r²SCAN molecular dynamics gives the recoil ejection of CuF from the surface of pristine Cu(111) after an uptake of 6.1 F atoms nm⁻² (kick along the outward normal to the group CuF as a whole with ligands that it shared with its neighbours, which has 9 Cu-Cu and 2 F-Cu bonds to the surface and whose Cu lies 1.44 Å below the highest atom, 0.66 nm² cell at 0 K, one trajectory after a recoil of 5.356 eV) (remark: may be off, as the trajectory didn't conserve energy well) a normal component of the CuF kinetic energy after 145.53 fs of 1.11 eV, a normal component of the CuF kinetic energy after 181.49 fs of 0.83 eV and a normal component of the CuF kinetic energy after 217.45 fs of 0.68 eV.